Simulation summary

Q: What does DFT-PBEsol give for Se substituting for O in Ra2LuMoO6 in I4/mmm (1 in 18) (remark: doubtful: the cell isn't fully relaxed)?
A: The electronic density of states near the Fermi level (within about 0.4 eV) is 0.393 states/eV per atom.

Q: What does r2SCAN+D3(BJ) give for the point defect S_Te (site 3 of 3) in HfSe3Te3Zr2 in P3m1 (1 of 12 replaced)?
A: The electronic density of states near the Fermi level (within about 0.4 eV) is 0.189 states/eV per atom.